Calculated properties

LAK on r2SCAN geometries run on amorphous In-Ga oxide (In:Ga = 1:1), Ga atom (bonded to 4 O at 1.81 to 1.87 Å), defect-free, quenched sample 8 (remark: such values missed their lab check; a learned potential made the glass) finished: quadrupole interaction constant C_Q of the ⁷¹Ga nucleus = 23.9 MHz
r2SCAN+rVV10//rev-vdW-DF2 run on CH3N(CH3)CH2C(CH3)O on θ-CuAl2(101), Al/Cu termination (remark: the same calculation in rev-vdW-DF2 missed its lab check on binding energies) finished: harmonic-oscillator adsorption free energy at 10 Pa, 200 °C = -0.79 eV, harmonic-oscillator adsorption free energy at 10 Pa, 300 °C = -0.46 eV, harmonic-oscillator adsorption free energy at 10 Pa, 400 °C = -0.14 eV
HSE06 on r2SCAN geometries run on amorphous gallium-zinc oxide (2:1 Ga:Zn), O atom (bonded to 3 Ga; 3.09 Å from the defect) at an O vacancy holding one H (charge -1; as H on metal; the missing O was bonded to 3 Ga; nearest metals Ga at 1.5 Å, Ga at 2.0 Å, Zn at 2.7 Å, Ga at 2.8 Å and Zn at 3.4 Å) (remark: such values missed their lab check; a learned potential made the glass; metals trap two of the electrons) finished: ¹⁷O C_Q = 5.46 MHz
HSE06-D3(BJ)//r2SCAN+rVV10 run on clean Y2O3(111) slab with the bixbyite structure, reaction Y* + 2 Zn(CH3)2(g) → [2 Zn in Y's place, with 1 CH3 adsorbed]* + Y(CH3)3(g) at a top Y atom (originally bonded to 5 O), simulation cell with a 1.94 nm² cross-section parallel to the surface (remark: not checked against measurements) finished: reaction energy of the conversion = 4.73 eV